First-principles data

[DD-RSH-CAM] 3C-silicon carbide, As-for-C substitution (As_C) (remark: a further charge may be stable; this method missed its lab check): highest stable charge = 1 e, lowest stable charge = 0.00 e
[HSE06] cubic aluminum antimonide, interstitial Cr atom (Crᵢ) (remark: a lower state may be missing; this method missed its lab check): highest stable charge = 1 e